Computed values

When triclinic Li2AgUCl8 (lithium silver uranium chloride) in P-1 is calculated with r2SCAN+U shifted to the HSE06 gap, the static index of refraction (electronic only) is 1.79, the optical permittivity ε_opt is 3.22, the RI at 589 nm is 1.95, the birefringence in the long-wavelength limit is 0.113, the optical birefringence at 589 nm is 0.363 and the lowest photon energy with direct absorption coefficient α_dir ≥ 1 μm⁻¹ is 2.20 eV.